Crystal, Space group, Theory, n(Rb 4p) per atom summed over filled states, DOS-weighted average of E − E_VBM over occupied Rb 4p states [eV], n(W 5d) per atom summed over filled states, DOS-weighted average of E − E_VBM over occupied W 5d states [eV], n(F 2p) per atom summed over filled states, DOS-weighted average of E − E_VBM over occupied F 2p states [eV]
trigonal Rb2WF6, #164, r2SCAN+U, 6.0, -10.03, 3.3, -4.08, 5.6, -4.91